According to r2SCAN+rVV10, C5H5N adsorbed on clean Au(111) (adsorbed as the whole molecule, 0.86 per square nanometre) (remark: the real surface's reconstruction is left out) has a distortion energy of the surface on adsorption of 0.03 eV, a molecular deformation energy on adsorption of 0.02 eV, an interaction energy between the deformed adsorbate and the deformed surface of -0.92 eV and an Ec^nl contribution to E_ads of -0.37 eV. According to r2SCAN molecular dynamics, one impact of a neutral 50 eV Ar atom on Si0.5Ge0.5(100)-(2×1), with one Cl on each dimer atom (incident along the normal, aimed at a point 0.1 Å from the highest Si atom, on a line that passes 0.64 Å from Cl 1.9 Å above the top and 0.10 Å from Si at the top, slab at 0 K) (remark: the slab is thin for this impact; one trajectory, not a mean) has a kinetic energy of the retained atoms at the end of the 614 fs run of 7.96 eV, an increase in potential energy at the end of the 614 fs run of 18.07 eV and a heat carried away to the surrounding material via damping during the entire 614 fs simulation of 22.67 eV. At the RPBE//rev-vdW-DF2 level, the reaction Ti(N(CH3)2)Cl2* → TiCl2* + N(CH3)2* on Si-terminated C49-TiSi2(021) (axes a < c < b) shows a transition-state energy relative to the adsorbed reactant of 0.32 eV. At the DD-PBE0 on r2SCAN geometries level, an excess K atom in non-crystalline TeO₂ (charge state q = 0, arithmetic mean over cells) (remark: not checked against measurements; a learned potential made the glass; charge or spin leaves the guest in some cells; a lower path may be missing) shows a ΔE‡ for 10 Å migration from the lowest-energy site of 1.89 eV. At the r2SCAN meta-GGA level, an O atom (bonded to 1 In and 2 Ga; to 2 In and 2 Ga without the defect; 3.28 Å from the defect) at an O vacancy (charge +2; the missing O was bonded to 2 In and 1 Ga; nearest metals Ga at 2.0 Å, In at 2.5 Å, In at 3.0 Å, In at 3.2 Å and Ga at 3.4 Å) in amorphous InGaO_x (In/Ga = 3/1) (remark: such values missed their lab check; a learned potential made the glass; includes a lasting rearrangement of the glass) shows a C_Q(¹⁷O) of 2.40 MHz and an electric field gradient asymmetry parameter of 0.52. According to LAK on r2SCAN geometries, an O atom (bonded to 2 In and 1 Zn at 1.88 to 2.10 Å) in amorphous In-Ga-Zn oxide (In:Ga:Zn = 2:1:2) (defect-free, quenched sample 7) (remark: such values missed their lab check; a learned potential made the glass) has a C_Q(¹⁷O) of -3.72 MHz. At the HSE06 band edges on the r2SCAN+rVV10 line-up level, a tetragonal BaTiO₃(001) thin film (space group P4mm) with aluminum (001) top and bottom electrodes shorted together (16 cation planes thick, ending in TiO2 below and BaO above, fcc Al strained to fit the film, started as one domain, polarized away from the top interface) (remark: this method missed its lab check; an electrode reconstructed; carriers spilled into the film in r2SCAN+rVV10, so barriers and fields reflect a pinned band edge, not the interface) shows an electron barrier height for polarization directed away from the interface of -0.02 eV, an electron SBH at the interface on the head side of the polarization vector of 0.27 eV, a depth of the valence-band maximum below the electrode Fermi level (P away from the interface) of 3.34 eV and a hole Schottky barrier height with polarization pointing toward the interface of 3.05 eV. At the r2SCAN ΔSCF level, substitutional Sb on the Ge site next to substitutional Si on the Ge site in rutile GeO₂ (charge +1, atom: O with 1 Si at 1.81 Å, 1 Ge at 1.96 Å and 1 Sb at 1.96 Å, 1.8 Å from the defect) (remark: such values missed their lab check) shows an O 1s XPS chemical shift relative to the defect-free host of 0.71 eV, an initial-state term of ΔEB(O 1s) (defective minus perfect crystal) of 0.64 eV and a ΔEB(O 1s) due to final-state effects (vs. the pristine host) of 0.07 eV. At the optB88-vdW//rev-vdW-DF2 level, the reaction Ru(cymene)(tmm)* → Ru(cyclo[C(CH(CH3)2)CHCHC(CH2)CHCH])(tmm)* + H* on Ru(0001) precovered with 3.8 NH per nm² (1.59 nm² cell, cymene: p-cymene, tmm: trimethylenemethane) (remark: the same calculation in rev-vdW-DF2 missed its lab check on clean surfaces' barriers; any barrier to entering the layer is left out) shows a transition-state level on the energy profile, with the gas-phase reactant as zero of -0.62 eV. According to LAK on r2SCAN geometries, an O atom (bonded to 4 Zn; 3.02 Å from the defect) at an O vacancy with one H 4.1 Å away (charge -1; as H on metal; the missing O was bonded to 1 In and 3 Zn; the metals nearest to the vacant site are In at 1.4 Å, Zn at 1.8 Å, Zn at 2.1 Å, Zn at 2.7 Å and Zn at 3.3 Å) in amorphous InZnO_x (In/Zn = 1/3) (remark: such values missed their lab check; a learned potential made the glass; it may ionize in a larger cell; metals trap two of the electrons, and in HSE06 such forms are almost never as stable as charge +1) has a C_Q(¹⁷O) of -2.28 MHz. According to DFT (PBEsol), a single Ta adatom at a B step (with a triangular microfacet) of Hf(0001) (remark: the same calculation in r2SCAN+rVV10 missed its lab check on metal adatoms; the adatom is metastable, as it's lower once it enters or rearranges the surface) has an adsorption energy at the step foot, relative to the free atom (negative = bound) of -7.720 eV. At the r2SCAN+rVV10 level, the removal of one surface atom as TiF4(g) on initially clean TiO₂-ended tetragonal SrTiO₃(001) slab in which 2.5 O nm⁻² have each been replaced by 2 F (1.21 nm^2 surface supercell) (remark: not checked against measurements; an upper bound) shows an E_removal (easiest site found, any ligands from the surface) of 5.87 eV. At the RPBE on r2SCAN geometries level, Sb diffusion via vacancies in CoSi₂ (Fm-3m) (Si-site species + V_Si pair, chemical-potential range cut off by elemental precipitation or spontaneous vacancies, stability against other compounds not imposed) (remark: the same calculation in r2SCAN missed its lab check; an upper bound; diffusion in real samples may be far faster) shows an Ea for diffusion, equilibrium cv, Co-rich of 2.62 eV and an Ea for diffusion, equilibrium cv, Si-rich of 3.24 eV. According to r2SCAN meta-GGA, O diffusion along the coincidence interface of Mo(110) with N-terminated TiN(111) (matched at 14:13 surface cells, rotated by 0.8°, TiN strained by 0.2% and -2.7%) (remark: this method missed its lab check; an idealized interface; the path in the bulk is nearly flat, and its top is unsure) has an activation energy in the easiest direction minus the bulk value of 1.86 eV and a difference between grain-boundary and bulk activation energies plus segregation energy (lowest-barrier direction) of -0.30 eV. At the PBEsol on HSE06 geometries level, substitutional Sc on the Sn site in cassiterite (O₂Sn) (charge 0, spin 1/2, about Cs symmetry, nucleus: Sn with 6 O at 2.01 to 2.18 Å, 2.18 Å from the atom with the most spin) (remark: the isotropic part lacks core polarization) shows an isotropic ¹¹⁹Sn hyperfine coupling constant A_iso of 132 MHz and an anisotropic ¹¹⁹Sn hyperfine coupling constant b (A∥ = a + 2b) of 3.19 MHz. According to LAK on r2SCAN geometries, 4H-SiC (P63mc) with a substitutional Zn concentration of 1.3×10²¹/cm³ (2.78% of C lattice sites) (periodically repeated neutral dopants, h site coordinated by 4 Si, r2SCAN lattice constants of the pristine host, site symmetry 3m, no SOC) (remark: not checked against measurements; another form is close in energy, and other methods may prefer it) has a calculated lowest min.-spin in-gap IB mean energy, E − E_VBM of 1.50 eV, a calculated bottom of the lowest minority-spin dopant-induced band in the gap, with respect to the VBM of 1.38 eV, a calculated top of the lowest minority-spin impurity-derived gap band above Ev of 1.54 eV, a filling of the lowest minority-spin dopant-induced band in the energy gap of 100 %, a fraction on Zn of the lowest minority-spin impurity band in the gap of 29 % and a weight of the lowest minority-spin in-gap impurity band on the atoms neighboring Zn of 30 %. At the HSE06 hybrid DFT level, substitutional Ti on the Hf site next to an O monovacancy in monoclinic HfO₂ (oxygen site having 3 hafnium neighbours, mean distance 2.08 Å, excess of spin-up over spin-down worth 0 μB at charge +2 and 1 μB at charge +1) shows a mass-weighted displacement ΔQ between charge states +2 and +1 of 1.75 amu^½ Å and a peak atomic displacement for the +2/+1 charge-state pair of 0.12 angstrom. According to r2SCAN+rVV10, HNMe2 adsorbed on fluorinated bixbyite Y2O3(111), with 9.3 F per nm² (adsorbed as the whole molecule, 0.52 per square nanometre) (remark: not checked against measurements; one of several forms of this termination) has a binding energy to the surface (negative if bound) of -1.17 eV. According to r2SCAN ΔSCF on HSE06 geometries, an N atom (bonded to 1 Si at 1.87 Å, 1 Al at 1.90 Å and 2 Ga at 1.96 to 1.98 Å; 0.0 Å from the defect's centre; 0.7 Å into the Al0.25Ga0.75N from the interface at the N face (000-1) of Al0.25Ga0.75N) at an N dangling bond (backed by two Ga and one Al) (charge -1; 0.7 Å into the Al0.25Ga0.75N from the interface at the N face (000-1) of Al0.25Ga0.75N) in a stack of Si3N4 on the polar faces of Al0.25Ga0.75N (remark: atoms' shifts narrowly missed their lab check; one small model of the interface; the defect has rebonded away from its first site) has an EB(N 1s, with defect) − EB(N 1s, same atom without defect) of -0.88 eV. At the DFT-LDA level, polar Pca2₁ ZrO₂ with cation-site fractions of 6.25% Mg and 6.25% W (relaxed lattice parameters and positions (zero stress), one Zr₂₈Mg₂W₂O₆₄ SQS, no configurational averaging) (remark: not checked against measurements) shows a cell length a of 5.199 angstrom, a b-axis lattice constant of 4.992 angstrom and a cell length c of 5.017 angstrom. At the HSE06 ΔSCF on r2SCAN geometries level, an In atom (with a share of the trapped electrons; neighbours O at 2.14, 2.15, 2.18 and 2.32 Å; nearest metal Ga at 2.59 Å; 2.27 Å from the defect) at an O vacancy holding one H (charge -1; as H on metal; the missing O was bonded to 2 In, 1 Ga and 1 Zn; nearest metals Zn at 2.0 Å, Ga at 2.1 Å, In at 2.3 Å, In at 2.5 Å and In at 3.2 Å) in amorphous 3:1:1 indium-gallium-zinc oxide (remark: not checked against measurements; a learned potential made the glass; it may ionize in a larger cell; metals trap two of the electrons, and in HSE06 such forms are almost never as stable as charge +1; without the cell's charged background, about 0.2 eV higher per unit of positive charge) shows an In 3d BE shift vs. mean In BE of the defect-free film of -0.66 eV. According to DFT (PBEsol), the band of the Al-O stretch of OH bonded to two Al and Hf (mixed with the motion of the slab's own bonds; antisymmetric Al-O stretch of OH bonded to two Al; the lower in wavenumber of 2 such; one mode per cell) at the reacting site before the step O-H* + (O)2HfCl2* → (O)3HfCl* + HCl (earlier: HfCl4 binds at O-H and loses Cl as HCl, then the grafted group loses Cl as HCl to another O-H) on hydroxylated (0001) surface of α-Al₂O₃ at a bridging OH coverage of 15.3 nm⁻² (supercell cross-section 1.4 nm²) (remark: not checked against measurements; less sure, as it couples to atoms that were held) has an infrared intensity per cell for polarization perpendicular to the surface of 0.0 km/mol. According to DFT (PBEsol), Pd at the coincidence interface of Ru(0001) with β-Si₃N₄(0001) (one solute per 1.58 nm² of interface, lattice-matched at 25:3 surface cells with a 30° twist, mismatch strain of 2.6% and 2.6% taken up by Si₃N₄) (remark: the same calculation in r2SCAN missed its lab check; an idealized interface, with no sites tried inside the Si3N4; the fracture surfaces are metastable; includes a transfer of charge that parted faces wouldn't have) has a ΔW_sep per solute atom (Rice-Wang), solute on the Si₃N₄ fracture surface, negative for embrittlement of 0.49 eV. According to RPBE//r2SCAN+rVV10, the removal of one surface atom as IrO2(g) on Ir(111) + 11.8 O/nm² (adsorbed on the bare surface) (0.76 nm^2 surface supercell) (remark: not checked against measurements; a rebuilt layer, which a real surface needn't reach; an upper bound) has an E_removal (easiest site found, any ligands from the surface) of 2.72 eV. At the r2SCAN+rVV10 level, C-doped monoclinic Hf₀.₅Zr₀.₅O₂ (P21/c) with C on 3.12% of anion sites and charge-compensating vacancies on 3.12% of O sites (relaxed lattice parameters and positions (zero stress), one Hf₁₆Zr₁₆C₂O₆₀ SQS, no configurational averaging) (remark: not checked against measurements) shows a shortest cell edge in the pseudocubic setting of 5.125 angstrom, an intermediate pseudocubic lattice parameter of 5.210 angstrom and a longest edge of the pseudocubic cell of 5.296 angstrom. According to optB88-vdW//rev-vdW-DF2, the reaction Ti(N(CH3)2)2Cl2* → Ti(CH3NCH2)(N(CH3)2)Cl2* + H* on Al-terminated Al3Ti(110) precovered with 2.9 N(CH3)2 per nm² (1.4 nm² cell) (remark: the same calculation in rev-vdW-DF2 missed its lab check on clean surfaces' barriers; the program warned about an electronic state; the layer rearranges into a higher form than its reference, and a lower one may exist) has a transition-state level on the energy profile, with the gas-phase reactant as zero of 0.47 eV and a coverage-induced shift of the transition-state energy from its clean-surface value, both relative to the gas phase of 1.03 eV. At the r2SCAN meta-GGA level, Ru self-diffusion along the coincidence interface of Ru(0001) with Al-terminated α-Al2O3(0001) (matched at 3:1 surface cells, rotated by 30°, Al2O3 strained by -1.6% and -1.6%) (remark: this method missed its lab check; an idealized interface; not relaxed in its magnetic state; the cell's two interfaces act on each other across the thin layer) shows an Em(V_Ru) along [2-1-10] of 2.30 eV and an Em(V_Ru) along [01-10] of 2.30 eV. At the HSE06 ΔSCF on r2SCAN+rVV10 geometries level, a C atom (in C9H21O3Ti; bonded to 3 H and C; one of 6 alike) of the adsorbed product of the step O-H* + Ti(OiPr)4 → O-Ti(OiPr)3* + iPrOH on hydroxylated monoclinic ZrO2(001), with 7.5 bridging OH per nm² (coverage 0.93 per nm²) (remark: its lab check passed, but had no case like this; the product may have lower forms) shows a BE(C 1s) relative to E_vac of the surface prior to adsorption (single-line experimental calibration) of 289.73 eV. According to RPBE on rescaled rev-vdW-DF2 geometries, near-surface P diffusion into the Si-terminated IrSi(011) slab (cell convention b < a < c, P, 1.3 nm⁻², most stable site with depth d ≤ 2.15 Å → most stable site with 2.15 Å ≤ d ≤ 4.3 Å) (remark: not checked against measurements; a host atom moved far off its site; metastable, as a structure with a displaced host atom lies over 1 eV lower; a whole plane shifted sideways, so it may depend on the slab's size; the saddle leads to a state with a displaced host atom; not the effective barrier, as the route passes a lower minimum that would trap the atom) has a saddle-point energy relative to the initial site, ZPE not included of 1.44 eV. At the r2SCAN+rVV10 on rescaled rev-vdW-DF2 geometries level, H out-diffusion at Si-terminated TaSi₂(10-12) (9.8 at./nm² of adsorbed H (10 per simulation cell), weakest-bound atom migrating from the deeper (2.15–4.3 Å) to the shallower (≤ 2.15 Å) subsurface region, most stable site in each, others as surface spectators) (remark: not checked against measurements; the saddle leads to a state with another adatom moved; not the effective barrier, as the route passes a lower minimum that would trap the atom) shows a saddle-point energy relative to the initial site, ZPE not included of 0.62 eV. At the r2SCAN with a full core hole level, an O atom (neighbours Ga at 1.85 Å (which has 4 O), Ga at 1.90 Å (5 O), In at 2.11 Å (5 O); 2.6 Å from the defect) at an O vacancy (charge +2; the missing O was bonded to 3 Ga; nearest metals Ga at 1.8 Å, Ga at 2.1 Å, Ga at 2.8 Å, In at 3.1 Å and Ga at 3.5 Å) in amorphous InGaO_x (In/Ga = 1/2) (remark: such values missed their lab check; a learned potential made the glass) shows an O K-edge NEXAFS onset shift referenced to the same atom without the defect of 0.34 eV and a ΔE_centroid (O K-edge XAS, relative to the same atom without the defect) of 0.32 eV. According to DD-PBE0 on r2SCAN geometries, an extra Mo atom in hydrogenated amorphous carbon (a-C:H) with 36% H (mean over cells' lowest sites) (remark: not checked against measurements; the glass is a bond-switching model; an electronic state is unsure) has a (+/0) defect level above the top of the valence band of 0.92 eV.